Calculated properties

Molybdenum replacing aluminum (Mo_Al) in cubic ordered In0.25Al0.75P (space group P-43m, No. 215) (an ordered alloy) was studied in DD-RSH-CAM, where its no-phonon line energy for electron trapping by the defect in charge state +1 equals 1.31 eV, its Franck–Condon relaxation energy on electron trapping by the +1 charge state equals 0.23 eV, its mean phonon energy Eph for capture of an electron by the +1 charge state equals 38 meV, its Huang–Rhys factor (lower bound) for electron capture in the +1 charge state equals 6.0, its classical energy barrier to non-radiative electron capture by the defect in charge state +1 equals 1.26 eV and its peak emission energy Eem for electron capture at charge +1 (if radiative) equals 1.08 eV. gaseous Ti(OMe)4(OMe2)⁺ (doublet, cation of: (dimethyl ether)tetramethoxotitanium) was studied in ωB97X-D3(BJ), where its maximum Hirshfeld spin population on a single methoxide ligand equals 0.95 and its Hirshfeld spin population on the dimethyl ether ligand equals 0.00. Within PBEsol ΔSCF on r²SCAN+rVV10 geometries, an N atom (in H6NSi2; bonded to 2 Si, and to Hf of the surface) of reacted trisilylamine (split into H6NSi2 (on Hf) and SiH3 (on O)) on monoclinic HfO2 with a fluorinated (001) face carrying bridging fluorine at an areal density of 7.6 nm⁻² (coverage 0.95 per nm²) (remark: not checked against measurements; one of several forms of this termination; the surface is metastable, as it has a lower form; other products may be lower) is found to have a XPS chemical shift of N 1s vs. N bonded to 3 Si in SiH3(NSi2H6)(g) of -1.55 eV. Within HSE06, N-for-O substitution near the SiO2/Si3N4 interface (5.2 Å into the amorphous SiO2 from interface 2, at a site bonded to 2 Si, Fermi level at the VBM of amorphous Si3N4, against N2 molecules and O2 molecules) (remark: one site in one model; not converged with the cell's size; not checked against measurements) is found to have a defect formation energy E_f for q = -1 of 6.14 eV.